Task: estimate the r2SCAN result for CaMnRuGe2 (I-4m2) (spins parallel).
Answer: magnetic moment 0.58 μ_B/atom

Q: What does HSE06 give for Co2NiAl (Fm-3m)?
A: The magnetic moment is 0.76 μ_B/atom.

Task: estimate the PBEsol result for HfMnAu6 (C2/m) (+3.6% uniaxial strain along [010], other dimensions held).
Answer: magnetic moment 0.54 μ_B/atom

Q: What does SCAN give for VZrPt2S8 (P3m1) (at 1.5 GPa)?
A: The magnetic moment is 0.09 μ_B/atom.

Task: estimate the LDA result for 2H-vanadium disulfide.
Answer: magnetic moment 0.00 μ_B/atom

Task: estimate the LDA result for VSn4S10 (P-3m1).
Answer: magnetic moment 0.07 μ_B/atom

Task: estimate the PBEsol+SOC result for CoFe7 (Fm-3m).
Answer: magnetic moment 2.47 μ_B/atom

Q: What does HSE03 give for Ba2RuBiO6 (Fm-3m) (remark: not the ground state)?
A: The magnetic moment is 0.30 μ_B/atom.